Simulation summary

With DFT-r2SCAN, we obtain for ClCu6GdO8 (space group Fm-3m) a density of 5.96 g cm⁻³, a formation energy with respect to competing phases of -22 meV per atom, an atomization energy per atom of 4.46 eV atom⁻¹ and a DOS at EF of 0.20 per eV per atom.